{"formula": "initially clean Al(111) surface with Cl at a coverage of 14.5 × 10¹⁴ cm⁻²", "case": "recoil ejection of AlCl from the surface, kick along the outward normal to the group fragment of 1 Al and 1 Cl as a whole with ligands that it shared with its neighbours, which has 8 Al-Al and 1 Cl-Al bonds to the surface and whose Al lies 5.68 Å below the highest atom, 0.83 nm² cell at 0 K", "xc": "r²SCAN molecular dynamics", "remark": "not checked against measurements", "outward E_kin of Al4Cl10 after escape (estimate for 11.31 eV recoil) [eV]": 0.18}